Computed values

Within WC, C at the O position (C_O) in beta-PbO2 (1 in 16) is found to have a substitutional energy of 6.58 eV.
Cl at the Te position (Cl_Te) (3-fold site) in AsTe2 (C2/m) (1 in 24) was studied in DFT-r2SCAN, where its calculated E_gap (HOMO-LUMO) equals 0.000 eV.
Experimentally, bulk NiTi (martensite, P21/m) has a band gap of 0 eV (metallic, no gap). Within DFT-HSE06, the (001) NiTi surface (P2_1/m) (13.9 Å film) is found to have a calculated band gap of 0.00 eV.
Within DFT-PBEsol, a neutral Cd vacancy (V_Cd) (next to 4 Se) in Cd2HgSeTe2 (P3m1) (36-atom cell) (remark: doubtful: the moment doesn't fit the electron count, so bands are partly filled on this k-mesh) is found to have a calculated E_gap (HOMO-LUMO) of 0.000 eV.
the (11-20) TlMnAsI6 surface (P312) (7.3 Å film) was studied in DFT-HSE06, where its maximum local spin moment equals 4.465 μ_B.
Al3GaGe4Se4 (Pm) was studied in r2SCAN+D3(BJ), where its bulk elastic modulus equals 37 GPa.
Within vdW-DF3-opt2, AuSnBi (F-43m) is found to have a ⟨v_F⟩ of 7.704 10⁵ m/s.
Within DFT-r2SCAN, Al3N2As (I-4m2) (under -0.75% of biaxial strain in the (001) plane (on the ordered crystal's own axes)) is found to have a density of states within about 0.4 eV of the Fermi energy of 0.075 states/eV per atom.